Formula & Symmetry & Method & Remark & Formation energy referenced to the P4mm phases of Pb₂ZrTiO₆ and Sr₂ZrTiO₆ [meV atom⁻¹] \\
\hline
O6 Pb1 Sr1 Ti1 Zr1 & Pmm2 & rSCAN & doubtful: it includes the strain energy of another functional's geometry & 3.288 \\